DFT results

| crystal | symmetry | case | functional | remark | result |
|---|---|---|---|---|---|
| monoclinic ZrGeO4 | P2/c | - | DFT-PBE | - | average nearest-neighbor distance at the 6-coordinate Ge site 1.950 angstrom |
| hexagonal W3HfS4Se4 | P-6m2 | - | DFT-PBEsol | - | mean density of states in a window of roughly ±0.4 eV centred on E_F 0.172 states/eV per atom |
| rhombohedral ordered Sc0.75Al0.25N | R-3m | - | DFT (r2SCAN) | - | unit cell dimension a 3.111 angstrom; unit-cell parameter c 30.35 angstrom; volumetric mass density 4.268 g cm⁻³; mean distance to the closest neighbouring atom 2.184 angstrom |
| GeSiO4 | Cmmm | -1.5% biaxial strain in the (001) plane | mBJ | - | calculated electronic band gap 4.47 eV |
| trigonal Pb5C3Ge2 | P3m1 | under 1 GPa | DFT (LDA) | - | calculated electronic band gap 0.00 eV |
| WMoO6 | Amm2 | +3% uniaxial strain along [010] | DFT-PBE | doubtful | hole effective mass m_h* harmonically averaged over directions 1.728 mₑ |
| trigonal Ag5Pb2O6 | P-31m | ε_[0001] = -2.4%, uniaxial | DFT-PBE | - | mean density of states in a window of roughly ±0.4 eV centred on E_F 0.118 states/eV per atom; energy difference ΔE with respect to the unstrained lattice 3.419 meV per atom; σ_uniaxial (tensile > 0) -2.764 GPa |
| monoclinic InGaS3 | Cm | - | DFT-PBE | - | effective mass of electrons 0.17 mₑ |
| ZrNb | Cmmm | - | MACE-MPA-0 (machine-learned potential) | - | B_0 112 GPa |
| tetragonal CsMn2P2 | I4/mmm | AFM, alternating (001) planes | DFT (r2SCAN) | - | magnetization M 0.00 μB per atom |
| orthorhombic ordered Cd0.5Zn0.5S0.5Se0.5 | Pmm2 | - | DFT-PBE | - | longest Se–X distance (X = first-shell neighbor) 2.653 angstrom |
| monoclinic Zr7C3N4 | C2/m | - | DFT-PBE | - | shortest bond length from N to its first coordination sphere 2.306 angstrom; longest N–X distance (X = first-shell neighbor) 2.350 angstrom |